First-principles data

At the HSE06@PBE level, ZrPtS₄ (#10) (shear strain of +2.25% between the [010] and [001] directions) shows a computed smallest direct gap of 1.630 eV.
According to GFN1-xTB (tight binding), GeSi₂N₄ (#6) ((001) in-plane biaxial strain of -2.4%) has a mean electron effective mass of 0.96 electron masses.